Computed values

compound & space group & case & theory & computed band gap E$_g$ [eV] \\
\hline
WMo2VS8 & Imm2 & -2.4% biaxial strain in the (010) plane & r2SCAN+D3(BJ) & 0.00 \\
Ba$_2$ScGaO$_4$F$_2$ & #139 & - & LDA & 3.50 \\
RbO & #189 & - & HSE06@PBE & 3.92 \\
Na$_2$TaNbO$_6$ & #123 & uniaxial strain ε = -4.5% along [100] & HSE06@PBE & 3.62 \\